Computed values

Y3CuGeS7 (space group P63, no. 173), copper-on-yttrium antisite, defect formation energy minimized over growth conditions; r²SCAN with HSE06 band edges; E_f(q = -2, EF = E_VBM): 4.19 eV; E_f(q = -3, EF = E_VBM): 7.51 eV; E_f(q = -4, EF = E_VBM): 9.68 eV
Co2Ta9S6 (space group P-62m, no. 189), (10-11) surface, terminated by Ta (out of TaS) over S (out of TaS) and Co; r2SCAN meta-GGA; work function: 3.90 eV